Within transition-state theory on PBE0-D3(BJ), the gas-phase reaction Sr(OiPr)2 → Sr(OH)(OiPr) + propene (remark: not checked against measurements) is found to have a log10 of the HPL rate constant k∞ in s⁻¹ at 200 °C of -14.8, a log10 of the HPL rate constant k∞ in s⁻¹ at 300 °C of -9.9 and a log10 of the HPL rate constant k∞ in s⁻¹ at 400 °C of -6.4.

the gas-phase reaction Zr(NHiPr)(NMe2)3 → ZrH(NMe2)3 + HN=CMe2 was studied in transition-state theory on PBE0-D3(BJ) (remark: not checked against measurements; the saddle lies below the separated products), where its log10 of the HPL rate constant k∞ in s⁻¹ at 200 °C equals -3.8, its log10 of the HPL rate constant k∞ in s⁻¹ at 300 °C equals -0.9 and its log10 of the HPL rate constant k∞ in s⁻¹ at 400 °C equals 1.2.

Within transition-state theory on ωB97M(2)//PBE0-D3(BJ), the gas-phase reaction SiH3(NMe2) → SiH4 + MeN=CH2 (remark: not checked against measurements) is found to have a log10 of the HPL rate constant k∞ in s⁻¹ at 200 °C of -24.0, a log10 of the HPL rate constant k∞ in s⁻¹ at 300 °C of -17.5 and a log10 of the HPL rate constant k∞ in s⁻¹ at 400 °C of -12.9.

the gas-phase reaction Sn(iPr)(NMe2)3 → SnH(NMe2)3 + propene was studied in transition-state theory on ωB97M(2)//PBE0-D3(BJ) (remark: not checked against measurements), where its log10 of the HPL rate constant k∞ in s⁻¹ at 200 °C equals -20.7, its log10 of the HPL rate constant k∞ in s⁻¹ at 300 °C equals -14.7 and its log10 of the HPL rate constant k∞ in s⁻¹ at 400 °C equals -10.5.

the gas-phase reaction Zr(iBu)Cl3 → ZrHCl3 + Me2C=CH2 was studied in transition-state theory on r2SCAN-D4//PBE0-D3(BJ) (remark: not checked against measurements; the saddle lies below the separated products), where its log10 of the HPL rate constant k∞ in s⁻¹ at 200 °C equals 2.3, its log10 of the HPL rate constant k∞ in s⁻¹ at 300 °C equals 4.2 and its log10 of the HPL rate constant k∞ in s⁻¹ at 400 °C equals 5.6.

the gas-phase reaction GeMe3(StBu) → GeMe3(SH) + Me2C=CH2 was studied in transition-state theory on PBE0-D3(BJ) (remark: not checked against measurements), where its log10 of the HPL rate constant k∞ in s⁻¹ at 200 °C equals -10.7, its log10 of the HPL rate constant k∞ in s⁻¹ at 300 °C equals -6.3 and its log10 of the HPL rate constant k∞ in s⁻¹ at 400 °C equals -3.3.

Within transition-state theory on PBE0-D3(BJ), the gas-phase reaction ZnMe(NHiPr) → ZnHMe + HN=CMe2 (remark: not checked against measurements) is found to have a log10 of the HPL rate constant k∞ in s⁻¹ at 200 °C of -4.9, a log10 of the HPL rate constant k∞ in s⁻¹ at 300 °C of -1.8 and a log10 of the HPL rate constant k∞ in s⁻¹ at 400 °C of 0.4.

Within transition-state theory on ωB97M-V, the gas-phase reaction InH2(iPr) → InH + C3H8 (remark: not checked against measurements; a structure keeps a stray imaginary mode; a lower saddle may have been missed) is found to have a log10 of the HPL rate constant k∞ in s⁻¹ at 200 °C of -13.0, a log10 of the HPL rate constant k∞ in s⁻¹ at 300 °C of -8.4 and a log10 of the HPL rate constant k∞ in s⁻¹ at 400 °C of -5.2.

Within transition-state theory on CCSD(T)//PBE0-D3(BJ), the gas-phase reaction ZrCl3(NHiPr) → ZrHCl3 + HN=CMe2 (remark: not checked against measurements; the saddle lies below the separated products) is found to have a log10 of the HPL rate constant k∞ in s⁻¹ at 200 °C of -4.9, a log10 of the HPL rate constant k∞ in s⁻¹ at 300 °C of -1.0 and a log10 of the HPL rate constant k∞ in s⁻¹ at 400 °C of 1.2.

the gas-phase reaction BMe2(tBu) → BHMe2 + Me2C=CH2 was studied in transition-state theory on PBE0-D3(BJ) (remark: not checked against measurements), where its log10 of the HPL rate constant k∞ in s⁻¹ at 200 °C equals -2.4, its log10 of the HPL rate constant k∞ in s⁻¹ at 300 °C equals 0.1 and its log10 of the HPL rate constant k∞ in s⁻¹ at 400 °C equals 1.8.

the gas-phase reaction MoO2(NMe2)2 → MoO2H(NMe2) + MeN=CH2 was studied in transition-state theory on ωB97M(2)//PBE0-D3(BJ) (remark: not checked against measurements), where its log10 of the HPL rate constant k∞ in s⁻¹ at 200 °C equals -8.9, its log10 of the HPL rate constant k∞ in s⁻¹ at 300 °C equals -5.0 and its log10 of the HPL rate constant k∞ in s⁻¹ at 400 °C equals -2.3.

Within transition-state theory on CCSD(T)//PBE0-D3(BJ), the gas-phase reaction Ti(OMe)3(OiPr) → Ti(OH)(OMe)3 + propene (remark: not checked against measurements) is found to have a log10 of the HPL rate constant k∞ in s⁻¹ at 200 °C of -14.5, a log10 of the HPL rate constant k∞ in s⁻¹ at 300 °C of -9.6 and a log10 of the HPL rate constant k∞ in s⁻¹ at 400 °C of -6.2.